First-principles data

Formula & Case & Functional & Remark & Result \\
\hline
single oxygen vacancy with an added NH unit near the amorphous Al2O3/amorphous InGaZnO4 heterointerface & 0.6 Å deep in a-Al2O3, measured from interface 1 & HISS & one site in one model; the passivant doesn't stay bonded at the defect; its depth differs with its charge; the same calculation in HSE06 missed its lab check & transition level above valence band of amorphous InGaZnO4 (+1/0) 1.72 eV \\
O_i point defect near the interface of a-HfO2 on a-InGaZnO4 & located 0.7 Å from interface 2 within a-InGaZnO4, at q = +1 bonded to 1 Hf + 1 In + 1 O, at q = -2 bonded to 2 Hf + 1 In & hybrid DFT (HSE06) & one site in one model; a metastable level; the glass itself may hold the carrier; the defect moves or rebonds away from this site; this method missed its lab check & transition level above valence band of amorphous InGaZnO4 (-1/-2) 2.17 eV; transition level below conduction band of amorphous InGaZnO4 (-1/-2) 0.46 eV; transition level above valence band of amorphous HfO2 (-1/-2) 1.63 eV; transition level below conduction band of amorphous HfO2 (-1/-2) 3.92 eV \\
V_O + N near the interface of a-SiO2 on a-InGaZnO4 (model 2) & 2.3 Å deep in a-InGaZnO4, measured from interface 1 & TASK & one site in one model; a metastable level in HSE06; the glass itself may hold the carrier; a nearby site is lower; a lower state of another sort isn't counted; includes a wider rearrangement of the stack; an unsure charge correction; the same calculation in HSE06 missed its lab check & transition level above valence band of amorphous InGaZnO4 (+4/+3) 1.53 eV \\